Simulation summary

* isolated slab with 6 metal-atom layers built from bulk ferroelectric Pca21 ZrO₂ in the (111) orientation, c as the polar axis, per 1×2 cell of area 92 Å²: 2 Al replacing Zr in the innermost layers, 1 O missing, negative surface decorated with 2 H⁺ and positive surface with as many OH⁻: PBEsol on r²SCAN+rVV10 geometries (remark: not checked against measurements) solution energy E_sol with respect to α-alumina and monoclinic ZrO₂ 1.530 eV per Al
* InAlP₂ [P4̄m2, #115], B interstitial: HSE06 (remark: a lower state may be missing; a charge may not be stable; this method missed its lab check on levels) ZPL for capture of a valence-band hole (initial charge state 0) 1.49 eV, reorganization energy for hole capture by the q = 0 defect 0.33 eV, mean phonon energy Eph for capture of a hole by the 0 charge state 39 meV, lower bound on the HR factor for hole capture at charge 0 8.4, classical barrier ΔEb for non-radiative hole capture in the 0 charge state 1.02 eV, peak emission energy Eem for hole capture at charge 0 (if radiative) 1.16 eV
* gaseous AuMe3, name: trimethylgold: binary-encounter-Bethe (BEB) theory on G0W0 levels//ωB97X-D3(BJ) (remark: not checked against measurements) maximum total electron-impact ionization cross section 17.0 Å², electron energy at the ionization cross section maximum 72 eV
* AlN(10-10), with one NH2 on each top Al and one H on each top N, band of the N-H stretch of NH bonded to three Al (one mode per cell) at the reacting site after the step N-H* + N-Hf(NH2)3* → (N)2Hf(NH2)2* + NH3 (earlier: HfCl4 binds at N-H and loses Cl as HCl, then NH3 replaces the grafted group's Cl with NH2, releasing HCl (three times)), 0.9 nm² cell: rev-vdW-DF2 (remark: the product may have lower forms) mean bond length ⟨r⟩ of the stretching bonds 1.035 Å